| formula | symmetry | theory | ΔE_mix vs. R3m Ga2AsSb and R3m Al2AsSb [meV/atom] |
|---|---|---|---|
| monoclinic Al5 As4 Ga3 Sb4 | Pm, No. 6 | DFT (PBEsol) | 12.98 |